Simulation summary

Formula & Symmetry & Method & Result \\
\hline
FeNiRuAl & F-43m & DFT (r2SCAN) & Fe 3d orbital occupancy per atom 6.5; band center ε_3d − EF of occupied Fe states -3.84 eV; Ni 3d orbital occupancy per atom 8.8; band center ε_3d − EF of occupied Ni states -2.74 eV; Ru 4d orbital occupancy per atom 7.7; band center ε_4d − EF of occupied Ru states -2.99 eV \\
AcSi7P10 & P1 & DFT (r2SCAN) & Ac 6d orbital occupancy per atom 1.8; band center ε_6d − EF of occupied Ac states -4.30 eV; Ac 5f orbital occupancy per atom 0.4; band center ε_5f − EF of occupied Ac states -3.74 eV; Si 3p orbital occupancy per atom 2.5; P 3p orbital occupancy per atom 3.7 \\
Cs2RbTl3Cl6 & C2/m & r²SCAN+rVV10 & Cs 5p orbital occupancy per atom 6.0; occupied Cs 5p band center relative to the valence band maximum -6.74 eV; Rb 4p orbital occupancy per atom 6.0; occupied Rb 4p band center relative to the valence band maximum -9.23 eV; Tl 6s orbital occupancy per atom 1.9; occupied Tl 6s band center relative to the valence band maximum -2.99 eV \\
Ca4Ti3O10 & I4/mmm & DFT (r2SCAN) & Ti 3d orbital occupancy per atom 2.0; occupied Ti 3d band center relative to the valence band maximum -3.57 eV; O 2p orbital occupancy per atom 5.1; occupied O 2p band center relative to the valence band maximum -2.35 eV \\